compound, space group, functional, result, experimental value
Sc2SnGe, P21/m, r²SCAN, density 5.47 g/cm³; energy above competing phases 34 meV/atom; cohesive energy 4.56 eV/atom; states at Fermi level 0.51 per eV per atom, -
Ba3Os5O15, P4/mbm, GGA-PBEsol, density 9.13 g/cm³; energy above competing phases 68 meV/atom; states at Fermi level 0.56 per eV per atom, -
Cs8PtAu6, No. 225, r²SCAN, density 5.24 g/cm³; energy above competing phases 83 meV/atom; cohesive energy 2.35 eV/atom, -
NaCdAs, No. 186, r²SCAN, density 5.26 g/cm³; energy above competing phases 22 meV/atom; cohesive energy 2.16 eV/atom, -
SnVF4, No. 33, r2SCAN+U+rVV10, density 4.96 g/cm³; energy above competing phases 46 meV/atom, -
TiP, I41md, r2SCAN+rVV10, density 4.22 g/cm³; cohesive energy 5.38 eV/atom; states at Fermi level 0.614 per eV per atom, "TiP (hexagonal, P63/mmc): density 4.08 g/cm³ (298 K)"
BaLaMnF7, No. 2, r2SCAN+U, density 5.06 g/cm³; energy above competing phases 25 meV/atom, -
Ga4Ge3, No. 139, r²SCAN, density 5.84 g/cm³; energy above competing phases 224 meV/atom; cohesive energy 3.06 eV/atom; states at Fermi level 0.26 per eV per atom, -